Calculated properties

According to RPBE, Ta substituting for Al at the Σ3 (112)[1-10] symmetric tilt grain boundary in CsCl-type RuAl (one solute atom per 0.87 nm²) (remark: not checked against measurements) has a min E$_{seg}$ vs. substitutional solute in bulk RuAl (E$_{seg}$ < 0: segregation favored) of -0.15 eV.